{"compound": "orthorhombic Ca₃TaN₃", "space_group": "Cmcm", "system": "(001)-oriented surface, 12.7 Å thick film", "method": "N12", "remark": "doubtful: it includes the strain energy of another functional's geometry", "E_surf [J m⁻²]": 0.8}
{"compound": "tetragonal MoNi₂Cu", "space_group": "P4/mmm", "system": "(110)-oriented surface, 5.5 Å thick film", "method": "HSE06", "remark": "doubtful: it includes the strain energy of another functional's geometry", "E_surf [J m⁻²]": 2.4}
{"compound": "monoclinic Ti₈C₃N₂", "space_group": "C2/m", "system": "(110)-oriented surface, 10.2 Å thick film", "method": "PBEsol", "E_surf [J m⁻²]": 2.6}
{"compound": "cubic TiNb", "space_group": "Pm3̄m", "system": "(110)-oriented surface, 9.1 Å thick film", "method": "HSE06", "remark": "doubtful: it includes the strain energy of another functional's geometry", "E_surf [J m⁻²]": 1.9}
{"compound": "tetragonal MoGeO₄", "space_group": "I4₁md", "system": "(110)-oriented surface, 6.8 Å thick film", "method": "r2SCAN", "E_surf [J m⁻²]": 1.3}
{"compound": "AlB2-type MgB2", "space_group": "P6/mmm", "system": "(10-11) surface, 10.6 Å film", "method": "rMS-RPBEl", "remark": "doubtful: it includes the strain energy of another functional's geometry", "E_surf [J m⁻²]": 1.8}
{"compound": "tetragonal MnPd₄", "space_group": "I4/m", "system": "(001)-oriented surface, 3.9 Å thick film", "method": "PET-OMat-S (machine-learned potential)", "remark": "not the ground state", "E_surf [J m⁻²]": 1.5}
{"compound": "orthorhombic LaYCo₂", "space_group": "Amm2", "system": "(010)-oriented surface, 10.0 Å thick film", "method": "optB86b-vdW", "remark": "doubtful: it includes the strain energy of another functional's geometry", "E_surf [J m⁻²]": 1.5}
{"compound": "hexagonal ScNb₂B₆", "space_group": "P6/mmm", "system": "(101̄0)-oriented surface, 13.9 Å thick film", "method": "HSE06", "remark": "doubtful: it includes the strain energy of another functional's geometry", "E_surf [J m⁻²]": 3.8}
{"compound": "tetragonal Sr₅AgZn₄", "space_group": "P4/mmm", "system": "(110)-oriented surface, 5.4 Å thick film", "method": "r2SCAN", "E_surf [J m⁻²]": 0.5}
{"compound": "hexagonal Co₃PtNi₃", "space_group": "P6₃/m", "system": "(0001)-oriented surface, 10.2 Å thick film", "method": "r2SCAN+rVV10", "E_surf [J m⁻²]": 2.4}
{"compound": "hexagonal Sc₃ZnAl₃Ge₂", "space_group": "P6̄2m", "system": "(101̄0)-oriented surface, 5.9 Å thick film", "method": "HISS", "remark": "doubtful: it includes the strain energy of another functional's geometry", "E_surf [J m⁻²]": 1.2}